First-principles data

compound, symmetry, system, functional, remark, formation energy [eV]
Tl2Hf3Mg3, "Amm2, orthorhombic", "neutral V_Mg (site 2 of 2), pure-element reservoirs, 32-atom supercell", MACE-MPA-0 (machine-learned potential), -, 0.99
W4S5Se3, "Cm, monoclinic", "neutral V_W (site 1 of 4), pure-element reservoirs, 24-atom supercell", optB88-vdW, doubtful: it includes the strain energy of another functional's geometry, 5.11
SnGeO4, "P2/c, monoclinic", "neutral V_Sn, pure-element reservoirs, 24-atom supercell", DFT-LDA, doubtful: it includes the strain energy of another functional's geometry, 11.50
InGaAsSb, "P3m1, trigonal", "neutral In_Sb (next to 3 Ga and 1 In), pure-element reservoirs, 36-atom supercell", r2SCAN+rVV10, doubtful: it includes the strain energy of another functional's geometry, 1.48
GaInAl2O6, "R3, rhombohedral", "neutral Al_Ga, pure-element reservoirs, 40-atom supercell", MACE-MPA-0 (machine-learned potential), -, -2.75
Bi5SbSeTe8, "P1, triclinic", "neutral Se_Te (site 6 of 8), pure-element reservoirs, 30-atom supercell", PBE+D3, doubtful: it includes the strain energy of another functional's geometry, -0.28
MgZn2O3, I-4m2, "neutral Mg-on-Zn antisite, under -2.4% of biaxial strain in the (001) plane, 30-atom cell, from the pure elements", DFT (PBEsol), -, -2.35
Al8BC5, "R-3m, rhombohedral", "neutral C_Al (site 3 of 4), pure-element reservoirs, 42-atom supercell", PET-OMAD-S (machine-learned potential), -, 3.04
PbGeO3, "R3c, rhombohedral", "neutral Ge_Pb, pure-element reservoirs, 30-atom supercell", DFT-LDA, doubtful: it includes the strain energy of another functional's geometry, 0.98
In3Al5Sb8, Pm, "neutral Al-on-Sb antisite (site 8 of 8), 32-atom cell, from the pure elements", DFT (PBEsol), doubtful, 1.50
VTa2C3, "I4/mmm, tetragonal", "neutral v_C (next to 5 Ta and 1 V), pure-element reservoirs, 30-atom supercell", r2SCAN meta-GGA, -, 0.71
MgZnO2, R-3m, "neutral O vacancy, 28-atom cell, from the pure elements", SevenNet-0 (machine-learned potential), -, 5.66
Sn4Pt, "C2/c, monoclinic", "neutral O_i, 30-atom simulation cell, Sn-rich chemical potentials", DFT (PBEsol), -, -1.63
wurtzite CdS, "P63mc, hexagonal", "neutral V_S, 36-atom simulation cell, Cd-rich chemical potentials", DFT-LDA, -, 1.47
ScGaAl2O6, R3, "neutral O vacancy (site 2 of 2), 40-atom cell, from the pure elements", r2SCAN meta-GGA, -, 6.23
HgCuBa2S4, "P4/mmm, tetragonal", "neutral V_Cu, pure-element reservoirs, 32-atom supercell", SevenNet-l3i5 (machine-learned potential), -, 0.54
NbS2Cl2, C2/m, "neutral Nb vacancy, 30-atom cell, from the pure elements", PBE+D3(BJ), -, 5.47
Sn3Ge4Si5, "P3m1, trigonal", "neutral Ge_Sn (site 3 of 3), pure-element reservoirs, 36-atom supercell", PET-OMat-S (machine-learned potential), -, -0.32
HfTi2CN2, "I4/mmm, tetragonal", "neutral Hf_Ti, pure-element reservoirs, 30-atom supercell", DFT (PBE), doubtful: it includes the strain energy of another functional's geometry, -0.12
Ir2TiWO8, "Immm, orthorhombic", "neutral V_Ir, pure-element reservoirs, 24-atom supercell", DFT (PBEsol), -, 0.58
C-type Sc2O3, -, "neutral Sc_i, 40-atom simulation cell, Sc-rich chemical potentials", DFT (PBE), doubtful: it includes the strain energy of another functional's geometry, 3.85
Ru4PdNi3Si4, Pm, "neutral Ru vacancy (site 1 of 4), 24-atom cell, from the pure elements", SCAN, doubtful: it includes the strain energy of another functional's geometry, 1.40
GeSiO4, "C2221, orthorhombic", "neutral Si_Ge, pure-element reservoirs, 24-atom supercell", DFT (PBE), doubtful: it includes the strain energy of another functional's geometry, -3.46
face-centered cubic Ru, -, "neutral Ru_i, pure-element reservoirs, 27-atom supercell", PET-OMAD-S (machine-learned potential), -, 8.06